Calculated properties

According to transition-state theory on rev-vdW-DF2//r2SCAN+rVV10, the reaction HfCp(NMe2)3 → Hf(C5H5)(NMe2)2* + NMe2* (HfCp(NMe2)3 = (cyclopentadienyl)tris(dimethylamido)hafnium) at a full inhibitor layer of 1-octanethiol (bound by OctSH → C8H17S* + ½ H2; 6.1 per nm²) on pristine Cu(111) (1.48 nm² slab cell, gas phase at 10 Pa) (remark: not checked against measurements; a surface atom is drawn up, over an unknown barrier; from a constrained structure, not a true saddle; its electronic state is in doubt; with estimated vibrations) has an Arrhenius activation energy of the reaction from the adsorbed state at 250 °C of 4.34 eV, a common logarithm of the forward reaction rate coefficient (per second, from the adsorbed state) at 250 °C of -32.0 and a decadic logarithm of the reaction probability per incident molecule at 250 °C of -47.8.
According to transition-state theory on rev-vdW-DF2//r2SCAN+rVV10, the reaction HfCp(NMe2)3 → C11H22HfN3* + H* (by C-H scission; HfCp(NMe2)3 = (cyclopentadienyl)tris(dimethylamido)hafnium) at a full inhibitor layer of trimethylamine (bound by NMe3 → C3H8N* + ½ H2; 3.2 per nm²) on pristine Ru(0001) (1.57 nm² slab cell, gas phase at 10 Pa) (remark: not checked against measurements; an unconfirmed saddle; the inhibitors move aside, over an unknown barrier; with estimated vibrations) has an Arrhenius activation energy of the reaction from the adsorbed state at 250 °C of 1.31 eV, a common logarithm of the forward reaction rate coefficient (per second, from the adsorbed state) at 250 °C of -4.3, a log10(k_rev/s⁻¹) at 250 °C of 8.8 and a decadic logarithm of the reaction probability per incident molecule at 250 °C of -17.6.
At the transition-state theory on r2SCAN+rVV10 level, the reaction [C6H5N]H* + GaMe3 → [C6H5N]GaMe2* + CH4 (GaMe3 = trimethylgallium) at a full inhibitor layer of aniline (bound by aniline → C6H6N* + ½ H2; 2.6 per nm²) on pristine Mo(110) (1.54 nm² slab cell, gas phase at 10 Pa) (remark: not checked against measurements; with estimated vibrations) shows an Arrhenius activation energy of the reaction from the adsorbed state at 250 °C of 1.39 eV, a log10(A / s⁻¹) for the reaction from the adsorbed state at 250 °C of 10.9, a common logarithm of the forward reaction rate coefficient (per second, from the adsorbed state) at 250 °C of -2.5, a log10(k_rev/s⁻¹) at 250 °C of -2.4 and a decadic logarithm of the reaction probability per incident molecule at 250 °C of -12.8.
According to transition-state theory on r2SCAN+rVV10, the reaction O-H* + MoO2Cl2 → O-MoO2Cl* + HCl at a full inhibitor layer of tris(dimethylamino)(methyl)silane (bound by SiMe(NMe2)3 + H* → SiC5H15N2* + C2H7N; 1.4 per nm²) on amorphous SiO2 with 4.1 OH per nm² (1.45 nm² cell, gas at 10 Pa) (remark: not checked against measurements; one patch of a glass that a learned potential made; the slab has a lower form; with estimated vibrations) has an Arrhenius activation energy of the reaction from the adsorbed state at 400 °C of 0.66 eV, a log10(A / s⁻¹) for the reaction from the adsorbed state at 400 °C of 13.2, a common logarithm of the forward reaction rate coefficient (per second, from the adsorbed state) at 400 °C of 8.3, a log10(k_rev/s⁻¹) at 400 °C of 12.4 and a decadic logarithm of the reaction probability per incident molecule at 400 °C of -5.4.
According to transition-state theory on ωB97M-V//r2SCAN+rVV10, the reaction N-H* + Ru(EtCp)2 → N-Ru(EtCp)* + EtCpH (Ru(EtCp)2 = bis(ethylcyclopentadienyl)ruthenium) at a full inhibitor layer of methanesulfonic acid (bound by MeSO3H + NH2* → CH3SO3* + NH3; 3.4 per nm²), less one molecule per cell, on non-crystalline Si₃N₄ with 4.3 surface NH₂ and 4.3 surface NH per square nanometer (1.16 nm² slab cell, gas phase at 10 Pa) (remark: not checked against measurements; a spectator ligand has slipped on or left its metal; an unconfirmed saddle; its edge-sharing tetrahedra may be unusually reactive; one patch of a glass that a learned potential made; the slab has a lower form; with estimated vibrations) has an Arrhenius activation energy of the reaction from the adsorbed state at 250 °C of 3.70 eV, a common logarithm of the forward reaction rate coefficient (per second, from the adsorbed state) at 250 °C of -22.7, a log10(k_rev/s⁻¹) at 250 °C of -0.8 and a decadic logarithm of the reaction probability per incident molecule at 250 °C of -32.1.
According to transition-state theory on r2SCAN+rVV10, the reaction Ru(PhEt)(Et-chd) → C16H21Ru* + H* (by C-H scission; Ru(PhEt)(Et-chd) = (1-ethyl-1,4-cyclohexadiene)(ethylbenzene)ruthenium) on pristine W(110) (1.13 nm² slab cell, gas phase at 10 Pa) (remark: this method missed its lab check on sticking probabilities; crowded by its periodic images; the adsorbed molecule has a nearly broken bond) has an Arrhenius activation energy of the reaction from the adsorbed state at 250 °C of 0.32 eV, a log10(A / s⁻¹) for the reaction from the adsorbed state at 250 °C of 13.9 and a common logarithm of the forward reaction rate coefficient (per second, from the adsorbed state) at 250 °C of 10.8.
According to transition-state theory on r2SCAN+rVV10, the reaction Ru(EtCp)2 → C14H17Ru* + H* (by C-H scission, on the surface's metal atoms; Ru(EtCp)2 = bis(ethylcyclopentadienyl)ruthenium) at a full inhibitor layer of trimethoxy(phenyl)silane (bound by SiPh(OMe)3 → SiC8H11O2* + CH3O*; 1.1 per nm²), less one molecule per cell, on clean TiN(100) surface (1.78 nm² slab cell, gas phase at 10 Pa) (remark: not checked against measurements; from a constrained structure, not a true saddle; other bonds change too; with estimated vibrations) has an Arrhenius activation energy of the reaction from the adsorbed state at 250 °C of 0.91 eV, a log10(A / s⁻¹) for the reaction from the adsorbed state at 250 °C of 13.5, a common logarithm of the forward reaction rate coefficient (per second, from the adsorbed state) at 250 °C of 4.7, a log10(k_rev/s⁻¹) at 250 °C of 11.6 and a decadic logarithm of the reaction probability per incident molecule at 250 °C of -2.5.
According to transition-state theory on HSE06-D3(BJ)//r2SCAN+rVV10, the reaction GeCl4 → GeCl3* + Cl* on Ge(100) (2×1) reconstructed surface with every dimer atom capped by one H (1.28 nm² slab cell, gas phase at 10 Pa) (remark: r2SCAN+rVV10 missed its lab check on sticking probabilities; from a constrained structure, not a true saddle; with estimated vibrations) has an Arrhenius activation energy of the reaction from the adsorbed state at 250 °C of 1.10 eV, a common logarithm of the forward reaction rate coefficient (per second, from the adsorbed state) at 250 °C of 1.8, a log10(k_rev/s⁻¹) at 250 °C of -1.9 and a log₁₀ of the forward reaction rate per surface site (s⁻¹) at 250 °C, back reaction ignored of -5.7.
According to transition-state theory on ωB97M-V//r2SCAN+rVV10, the reaction O-H* + MoO2Cl2 → O-MoO2Cl* + HCl at a full inhibitor layer of methanesulfonic acid (bound by MeSO3H + OH* → CH3SO3* + H2O; 3.6 per nm²), less one molecule per cell, on amorphous Al₂O₃ with 7.2 OH/nm² (1.11 nm² slab cell, gas phase at 10 Pa) (remark: not checked against measurements; one patch of a glass that a learned potential made; the slab has a lower form; with estimated vibrations) has an Arrhenius activation energy of the reaction from the adsorbed state at 400 °C of 1.36 eV, a common logarithm of the forward reaction rate coefficient (per second, from the adsorbed state) at 400 °C of 3.1 and a decadic logarithm of the reaction probability per incident molecule at 400 °C of -5.4.
According to transition-state theory on optB88-vdW//r2SCAN+rVV10, the reaction [C4H10O3P]* + Ru(tmm)(CO)3 → [C4H10O3P]Ru(tmm)(CO)2* + CO (Ru(tmm)(CO)3 = tricarbonyl(trimethylenemethane)ruthenium) at a full inhibitor layer of butylphosphonic acid (bound by BuPO3H2 + H* → PC4H10O3* + H2; 5.1 per nm²), less one molecule per cell, on Si(100)-(2×1), with one H on each dimer atom (1.18 nm² cell, gas at 10 Pa) (remark: not checked against measurements; from a constrained structure, not a true saddle; with estimated vibrations) has an Arrhenius activation energy of the reaction from the adsorbed state at 250 °C of 2.20 eV, a common logarithm of the forward reaction rate coefficient (per second, from the adsorbed state) at 250 °C of -6.8, a log10(k_rev/s⁻¹) at 250 °C of 10.6 and a decadic logarithm of the reaction probability per incident molecule at 250 °C of -17.8.
According to transition-state theory on HSE06-D3(BJ)//r2SCAN+rVV10, the reaction Cl* + Ge2H6 → H* + GeH2(GeH3)Cl on Si₀.₅Ge₀.₅(100)-(2×1):Cl (1 Cl per dimer atom) (1.22 nm² slab cell, gas phase at 10 Pa) (remark: r2SCAN+rVV10 missed its lab check on sticking probabilities; a lower path may exist; a lower, reacted state exists; one random arrangement of the alloy) has an Arrhenius activation energy of the reaction from the adsorbed state at 250 °C of 1.34 eV, a common logarithm of the forward reaction rate coefficient (per second, from the adsorbed state) at 250 °C of -1.4, a log10(k_rev/s⁻¹) at 250 °C of 2.4 and a decadic logarithm of the reaction probability per incident molecule at 250 °C of -14.6.
At the transition-state theory on rev-vdW-DF2//r2SCAN+rVV10 level, the reaction Mo(CO)6 → Mo(CO)5* + CO on amorphous WO₃ with an OH density of 4.1 nm⁻², as a model of native W oxide (1.46 nm² slab cell, gas phase at 10 Pa) (remark: this method missed its lab check on sticking probabilities; an approximate top, which may be no true saddle; one patch of a glass that a learned potential made) shows an Arrhenius activation energy of the reaction from the adsorbed state at 250 °C of 1.21 eV, a common logarithm of the forward reaction rate coefficient (per second, from the adsorbed state) at 250 °C of 1.5, a log10(k_rev/s⁻¹) at 250 °C of 8.7 and a decadic logarithm of the reaction probability per incident molecule at 250 °C of -11.9.
At the transition-state theory on ωB97M-V//r2SCAN+rVV10 level, the reaction C4H10O3P* + H2 → BuPO3H2 + H* at a full inhibitor layer of butylphosphonic acid (bound by BuPO3H2 + OH* → PC4H10O3* + H2O; 4.5 per nm²) on m-ZrO₂(1̄11) hydroxylated with 4.5 bridging OH nm⁻² (1.33 nm² slab cell, gas phase at 10 Pa) (remark: r2SCAN+rVV10 missed its lab check on layers' densities and losses; an unconfirmed saddle; the reference surface relaxed to a lower form; the saddle may be that of another motion; with estimated vibrations) shows an Arrhenius activation energy of the reaction from the adsorbed state at 250 °C of 3.00 eV, a common logarithm of the forward reaction rate coefficient (per second, from the adsorbed state) at 250 °C of -18.3 and a decadic logarithm of the reaction probability per incident molecule at 250 °C of -31.5.
According to transition-state theory on rev-vdW-DF2//r2SCAN+rVV10, the reaction C3H9OSi* + H2O → C3H10OSi + OH* at a full inhibitor layer of (dimethylamino)trimethylsilane (bound by SiMe3(NMe2) + H* → SiC3H9* + C2H7N; 2.5 per nm²) on amorphous HfO2 with 6.7 OH per nm² (1.19 nm² cell, gas at 10 Pa) (remark: r2SCAN+rVV10 missed its lab check on layers' densities and losses; one patch of a glass that a learned potential made) has an Arrhenius activation energy of the reaction from the adsorbed state at 250 °C of 0.88 eV, a common logarithm of the forward reaction rate coefficient (per second, from the adsorbed state) at 250 °C of 4.0, a log10(k_rev/s⁻¹) at 250 °C of 9.0, an Arrhenius-form activation energy for release of the gaseous product from the surface at 250 °C of 0.52 eV, a lg(k_des/s⁻¹) for gaseous product desorption, T = 250 °C of 12.2 and a decadic logarithm of the reaction probability per incident molecule at 250 °C of -5.4.